cubic antiperovskite Ba3SnN / HISS / density of states within about 0.4 eV of the Fermi energy 1.042 states/eV per atom